DFT-PBEsol run on ordered Mg0.5Zn0.5O (R3m), [11-20] axis strained uniaxially by -1.5% finished: energy difference ΔE with respect to the unstrained lattice = 1.073 meV atom⁻¹, uniaxial tensile stress (negative in compression) = -1.865 GPa
DFT-r2SCAN run on BaRhIrGa2 (I-4m2) finished: D_calc = 9.210 g/cc, nearest-neighbor distance averaged over all atoms = 2.669 Å, unit cell dimension a = 4.420 Å, lattice constant c = 10.55 Å, mean bond length between the Ga site and its 4 nearest neighbours = 2.476 Å